Computed values

At the SevenNet-0 (machine-learned potential) level, a neutral titanium-on-zirconium antisite (Ti$_{Zr}$) in monoclinic ZrTi$_3$Si$_4$ (Pm, No. 6) (32-atom supercell, elemental reference states) shows a formation energy of 0.2 eV.
At the BLYP level, neutral interstitial oxygen (O$_{i}$) in rhombohedral Mn$_2$ZrTiO$_6$ (R3, No. 146) (40-atom supercell, elemental reference states) (remark: doubtful: it includes the strain energy of another functional's geometry) shows a formation energy of 0.0 eV.
At the DFT-r2SCAN level, a neutral germanium vacancy defect (v$_{Ge}$) (site 4 of 5) in trigonal GeC (P3m1, No. 156) (30-atom supercell, C-rich conditions) (remark: doubtful: it includes the strain energy of another functional's geometry) shows a formation energy of 7.3 eV.
According to rev-vdW-DF2, a neutral tellurium vacancy defect (v$_{Te}$) in rhombohedral PtTe (R$\bar{3}$m, No. 166) (28-atom supercell, Pt-rich conditions) (remark: doubtful) has a formation energy of 1.8 eV.
According to SCAN, a neutral arsenic vacancy defect (v$_{As}$) (site 2 of 3) in orthorhombic Al$_6$PAs$_3$Sb$_2$ (Pmm2, No. 25) (24-atom supercell, elemental reference states) (remark: doubtful: it includes the strain energy of another functional's geometry) has a formation energy of 3.8 eV.
According to DFT-PBEsol, a neutral rhenium-on-tungsten antisite (Re$_{W}$) in cubic W$_3$Re (Pm$\bar{3}$n, No. 223) (32-atom supercell, Re-rich conditions) has a formation energy of 0.2 eV.
At the DFT-PBE level, a neutral silicon vacancy defect (v$_{Si}$) in β-Si$_3$N$_4$ (P6$_3$/m, No. 176) (28-atom supercell, N-rich conditions) (remark: doubtful) shows a formation energy of 8.7 eV.
At the SCAN level, a neutral silicon-on-germanium antisite (Si$_{Ge}$) (site 2 of 2) in trigonal Si$_2$CGe (P3m1, No. 156) (32-atom supercell, elemental reference states) (remark: doubtful: it includes the strain energy of another functional's geometry) shows a formation energy of -0.3 eV.
According to DFT-PBEsol, a neutral Hf interstitial in Hf3ZrO8 (Amm2) (24-atom cell, from the pure elements) (remark: doubtful: it includes the strain energy of another functional's geometry) has a formation energy of 3.5 eV.
According to PET-OMAD-S (machine-learned potential), a neutral gallium-on-aluminum antisite (Ga$_{Al}$) (site 2 of 2) in orthorhombic GaAl$_2$N$_3$ (Cmc2$_1$, No. 36) (48-atom supercell, elemental reference states) has a formation energy of 1.8 eV.
According to PET-OMat-S (machine-learned potential), neutral interstitial iridium (Ir$_{i}$) in fcc Ir (27-atom supercell, elemental reference states) has a formation energy of 10.5 eV.
At the PET-OMat-S (machine-learned potential) level, a neutral H interstitial in Ti3Al (P63/mmc) (24-atom cell, Al-rich) shows a formation energy of -0.7 eV.
At the DFT (LDA) level, a neutral arsenic vacancy defect (v$_{As}$) (site 1 of 6) in rhombohedral Ga$_5$Al$_2$PAs$_6$ (R3m, No. 160) (42-atom supercell, elemental reference states) shows a formation energy of 3.3 eV.
At the rev-vdW-DF2 level, a neutral selenium vacancy defect (v$_{Se}$) (next to 3 W) in hexagonal MoWSe$_4$ (P$\bar{6}$m2, No. 187) (24-atom supercell, elemental reference states) shows a formation energy of 3.1 eV.
At the LAK level, a neutral carbon vacancy defect (v$_{C}$) (site 4 of 5) in monoclinic HfTa$_3$WC$_5$ (Cm, No. 8) (30-atom supercell, elemental reference states) (remark: doubtful: it includes the strain energy of another functional's geometry) shows a formation energy of -0.6 eV.
At the SevenNet-l3i5+D3(BJ) (machine-learned potential) level, a neutral O vacancy in HfSiO4 (F-43m) (24-atom cell, from the pure elements) shows a formation energy of 5.9 eV.
At the PBE+D3 level, a neutral tin vacancy defect (v$_{Sn}$) (site 1 of 2) in rhombohedral MgZnSn$_2$O$_6$ (R3, No. 146) (40-atom supercell, elemental reference states) (remark: doubtful: it includes the strain energy of another functional's geometry) shows a formation energy of 9.9 eV.
According to MACE-MPA-0+D3(BJ) (machine-learned potential), a neutral missing Tl atom in TlVC2 (R3m) (28-atom cell, from the pure elements) (remark: doubtful: it relaxed to a cell whose proportions differ from the given one's by over 8%) has a formation energy of 1.1 eV.
At the DFT (LDA) level, a neutral molybdenum vacancy defect (v$_{Mo}$) (site 3 of 4) in trigonal TiMo$_2$SiC$_4$ (P3m1, No. 156) (48-atom supercell, elemental reference states) (remark: doubtful: it includes the strain energy of another functional's geometry) shows a formation energy of 2.8 eV.
At the revTPSS level, a neutral aluminum-on-platinum antisite (Al$_{Pt}$) in cubic PtInAl (F$\bar{4}$3m, No. 216) (24-atom supercell, elemental reference states) (remark: doubtful: it includes the strain energy of another functional's geometry) shows a formation energy of 1.9 eV.
According to DFT (LDA), a neutral silver-on-copper antisite (Ag$_{Cu}$) in trigonal AgCuAl (P3m1, No. 156) (27-atom supercell, elemental reference states) (remark: doubtful: it includes the strain energy of another functional's geometry) has a formation energy of -0.1 eV.
According to DFT-PBEsol, a neutral Nb vacancy in NbP (I41md) (36-atom cell, Nb-rich) (remark: doubtful: it includes the strain energy of another functional's geometry) has a formation energy of 4.8 eV.
At the DFT (LDA) level, a neutral titanium vacancy defect (v$_{Ti}$) in trigonal TiS$_2$ (P$\bar{3}$m1, No. 164) (27-atom supercell, S-rich conditions) (remark: doubtful: it includes the strain energy of another functional's geometry) shows a formation energy of 2.7 eV.
According to DFT-PBEsol, neutral interstitial oxygen (O$_{i}$) in trigonal CdAs$_2$O$_6$ (P$\bar{3}$1m, No. 162) (27-atom supercell, elemental reference states) has a formation energy of 2.2 eV.